Calculated properties

crystal & symmetry & system & functional & remark & result \\
\hline
HfAl$_{2}$O$_{5}$ in non-crystalline form & - & reaction Al-O + HF → Al-F + H-O of one molecule with one Al-O bond, single reaction site chosen for low E$_{product}$, 1.88 Å bond, first shell of attacked Al: 6 O, of leaving O: 3 Al, θ at O = 89° and 120° relative to the bond & r2SCAN+rVV10 & a learned potential made the glass; other bonds change too; the molecule falls apart with no barrier; includes a lasting rearrangement of the glass & zero-point vibrational energy correction to the reaction energy (isolated molecule and bare glass as reactants) 0.12 eV \\
the product complex of the gas-phase protolysis Rh(C2H4)2Cp + CH3OH → Rh(C2H4)2(CH3O) + CpH & - & singlet & r2SCAN-D4//ωB97X-D3(BJ) & not checked against measurements & enthalpy relative to the separated reactants at 298 K 77.4 kJ mol⁻¹ \\
amorphous indium gallium zinc oxide with an atomic ratio of In:Ga:Zn = 5:1:6 & - & O atom (bonded to 2 In, 1 Ga and 1 Zn at 1.95 to 2.33 Å), pristine, quenched model 2 & LAK on r2SCAN geometries & such values missed their lab check; a learned potential made the glass & ¹⁷O quadrupolar coupling constant C_Q -0.94 MHz \\
CF* → C* + F* on Mo(110) & - & - & RPBE//rev-vdW-DF2 & - & activation barrier relative to the adsorbed reactant 0.76 eV \\
TaCl$_{5}$ adsorbed on the Si-terminated TaSi$_{2}$(10-12) surface & - & - & detailed balance with unit sticking on optB88-vdW//rev-vdW-DF2 & the same calculation in rev-vdW-DF2 missed its lab check on binding energies & log10(k$_{des}$/s⁻¹) at 200 °C 1.6; log10(k$_{des}$/s⁻¹) at 300 °C 4.4; log10(k$_{des}$/s⁻¹) at 400 °C 6.4 \\
Ruddlesden-Popper form of Sr$_{3}$Zr$_{2}$O$_{7}$ & - & (001) film at -2% biaxial strain, space group Cmc21, the ideal Ruddlesden-Popper cell's axes a ≤ b, single domain at 0 K and fixed strain & r2SCAN+rVV10 with PBEsol's Born charges and ε∞ & not checked against measurements & smallest principal value of the zero-frequency dielectric tensor 19.1; middle eigenvalue of ε$_{static}$ 27.6; ε$_{static}$ (largest eigenvalue) 33.5 \\
wurtzite AlN & P63mc & Be on Al's site next to a vacancy of Al, net spin 1 μB at charge -1 and 0 μB at charge -2 & r2SCAN + one-dimensional multiphonon theory with HSE06 coupling & the spin is unsure; may be a broken-symmetry spin state; the pair isn't bound at some charges; from an extrapolated curve; other routes probably dominate; such values missed their lab check badly, and real capture can be far faster & hole capture cross section by direct multiphonon emission at 300 K for the defect in charge state -2 4.7e-18 cm² \\
gas-phase reaction Ru(EtCp)(dmpd) + Si(OH)(NH2)3 → Ru(OSi(NH2)3)(dmpd) + EtCpH & - & second reactant: a molecular model of a silanol on nitride; surface modeled: silicon nitride; EtCpH: 1-ethylcyclopentadiene, dmpd: 2,4-dimethylpentadienyl & transition-state theory with Eckart tunneling on ωB97M-V//ωB97X-D3(BJ) & not checked against measurements; another of the model's groups binds in the highest saddle, which may lie too low; part of the path wasn't followed, so the barrier may be higher & log10 per-collision reaction probability (HPL, 100 °C) -25.9; log10 per-collision reaction probability (HPL, 200 °C) -22.1; log10 per-collision reaction probability (HPL, 300 °C) -19.6; log10 per-collision reaction probability (HPL, 400 °C) -17.8 \\
hydroxylated monoclinic HfO$_{2}$(001) surface (7.6 bridging OH/nm²) & - & C atom (in C9H24HfN3; bonded to 2 H, N and C; one of 3 alike) of the adsorbed product of the step O-H* + Hf(NEtMe)4 → O-Hf(NEtMe)3* + HNEtMe, adsorbate coverage of 0.95 per nm² & r2SCAN ΔSCF on r2SCAN+rVV10 geometries & its lab check passed, but had no case like this; the product may have lower forms & C 1s binding energy (referenced to the vacuum level of the adsorbate-free surface, calibrated to one measured line) 290.36 eV \\
gas-phase electron-impact dissociative ionization AlHF + e⁻ → F⁺ + AlH + 2e⁻ & - & - & CCSD(T)//ωB97X-D3(BJ) & not checked against measurements & 0 K thermochemical limit for the reaction 22.60 eV \\
α-cristobalite SiO$_{2}$(101) surface with 4.9 single silanol groups per nm² & - & ordered monolayer of the aminosilane C14H16F17NSi (O-H* + R-SiMe2(NMe2) → O-SiMe2R* + HNMe2, R = 1H,1H,2H,2H-perfluorodecyl), coverage 2.45 molecules nm⁻², 2 per surface cell & rev-vdW-DF2 & not checked against measurements & average reaction energy per adsorbate (uncoated surface and gas as reference, negative = favourable) -1.38 eV; ΔE$_{rxn}$ per unit area (vs uncoated surface + gas, negative if exothermic) -3.4 eV/nm² \\
absorbed moisture (a single H2O, molecular or as two -OH groups) in low-density amorphous InGaZnO$_{4}$ at 5.24 g/cc & - & at a site beside a void where it rests at charge 0 as two hydroxyls, with O bonded to Ga at 1.97 Å, Zn at 2.06 Å, In at 2.42 Å, and O bonded to Ga at 1.96 Å, Ga at 1.98 Å, Fermi level at the conduction band minimum, against water vapour & DD-PBE0 & a learned potential made the glass; not checked against measurements, and a related check on crystals missed; without dispersion; one site in one model & defect formation energy, q = 0 -1.20 eV \\
dissociation of protonated C$_{10}$H$_{8}$N$_{2}$ in water (C$_{10}$H$_{9}$N$_{2}$⁺ ⇌ C$_{10}$H$_{8}$N$_{2}$ + H⁺) & - & ligand, in any protonation state: 2,2′-bipyridine & PBE0-D3(BJ)/SMD//B3LYP-D4 with 12 explicit outer waters & the method's mean absolute error on like measurements is 1.6 log units; a structure keeps a stray imaginary mode & pK_a at 25 °C 3.6 \\
substitutional S on the Cu site at the metastable variant of the Σ5 (310)[001] symmetric tilt grain boundary in θ-CuAl$_{2}$ & - & solute concentration at the boundary of 1 atom/0.91 nm² & DFT-r2SCAN & not checked against measurements; the solute relaxes over 1 Å off that site & lowest segregation energy, referenced to a substitutional site in bulk CuAl$_{2}$ (negative values favour segregation) -1.47 eV \\
amorphous indium gallium zinc oxide with an atomic ratio of In:Ga:Zn = 4:2:3 & - & O atom (neighbours Ga at 1.84 Å (which has 3 O), Zn at 1.97 Å (4 O), In at 2.11 Å (5 O), In at 2.63 Å (6 O); 2.82 Å from the defect) at an O vacancy (charge +1; the missing O was bonded to 1 In, 1 Ga and 1 Zn; nearest metals Ga at 1.7 Å, In at 2.0 Å, Zn at 2.3 Å, In at 3.2 Å and Zn at 3.4 Å) & LAK on r2SCAN geometries & not checked against measurements; a learned potential made the glass; this form is never the stable one in HSE06 & A$_{iso}$(¹⁷O) -21.9 MHz; smallest-magnitude principal value of the ¹⁷O hyperfine tensor -11.5 MHz; ¹⁷O hyperfine coupling A$_{yy}$ (intermediate-magnitude principal value) -11.6 MHz; principal value of A(¹⁷O) with the largest magnitude -42.6 MHz \\
W(110) with a (2×1) overlayer of 0.5 ML O in threefold hollow sites & - & reaction HfCl4 → HfCl3* + Cl*, A = 1.13 nm², P = 10 Pa & transition-state theory on rev-vdW-DF2//r2SCAN+rVV10 & this method missed its lab check on sticking probabilities; no saddle was found; the product can fall back, so it assumes a further step that takes 1 s & lg(r$_{net}$ / s⁻¹) per site, competing pathways excluded, T = 150 °C 4.2; lg(r$_{net}$ / s⁻¹) per site, competing pathways excluded, T = 250 °C 3.7; lg(r$_{net}$ / s⁻¹) per site, competing pathways excluded, T = 350 °C 1.2; lg(r$_{net}$ / s⁻¹) per site, competing pathways excluded, T = 450 °C -0.8 \\